Calculated properties

dirhodium trioxide(II), carriers: holes / HSE06 without spin-orbit coupling, averaged at 300 K, over all directions / mean hole mass in HSE06 without spin-orbit coupling 2.83 mₑ